First-principles data

Q: What does r²SCAN molecular dynamics give for a knocked-on oxygen atom in HfO2 (m-phase baddeleyite, axes a < b < c, monoclinic angle 99°, bound to 3 Hf, 192-atom cell, 0 K, struck atom sent about 3° off [-100], 59° away from pointing at a bonded neighbour, impact parameter 1.0 Å relative to the Hf atom 3.4 Å in front, one simulation at a recoil energy of 42.8 eV) (remark: the pseudopotentials are a few % off in the closest collision)?
A: The E_pot(t = 311.99 fs) − E_pot(perfect crystal) is 19.78 eV and the E_pot(t = 469.48 fs) − E_pot(perfect crystal) is 14.91 eV.

Task: estimate the HSE06 on r²SCAN geometries result for a knocked-on sulfur atom in MoS2 (2H phase, Mo coordination 3, 150 atoms, 0 K, r2SCAN+rVV10 a and c, recoil ~3° from the direction opposite one bond, 98° from the nearest bond, polar angle 133° from c, impact parameter 0.2 Å relative to the S atom 4.8 Å ahead, one trajectory, recoil energy 9.09 eV) (remark: not checked against measurements).
Answer: trajectory maximum of E_pot − E_pot(perfect crystal) 8.81 eV

Task: estimate the r²SCAN molecular dynamics result for a knocked-on fluorine atom in AlF3 (α-AlF3 structure, PKA bonded to 2 Al, 176-atom cell, T = 0 K, PKA direction [0.76 0.24 -1 0.91], 28° off the closest bond direction, path passing 0.7 Å from the F atom 5.0 Å downstream, one run with E_PKA = 46.9 eV).
Answer: E_pot(t = 3.1 fs) − E_pot(perfect crystal) 6.99 eV, E_pot(t = 4.15 fs) − E_pot(perfect crystal) 13.24 eV, E_pot(t = 6.46 fs) − E_pot(perfect crystal) 17.32 eV, E_pot(t = 9.32 fs) − E_pot(perfect crystal) 18.23 eV, E_pot(t = 13.88 fs) − E_pot(perfect crystal) 20.76 eV and E_pot(t = 20.44 fs) − E_pot(perfect crystal) 19.52 eV

Task: estimate the HSE06 on r²SCAN geometries result for a recoiling Te atom in Sb2Te3 (tetradymite structure, bonded to 3 Sb, 140-atom cell at 0 K, at r2SCAN+rVV10's lattice, kicked along [0.68 -1 0.32 0.05], 28° from pointing at a bonded neighbour, on a line that passes 1.2 Å from the Te atom 4.1 Å ahead, one trajectory after a recoil of 18.8 eV) (remark: not checked against measurements).
Answer: trajectory maximum of E_pot − E_pot(perfect crystal) 11.46 eV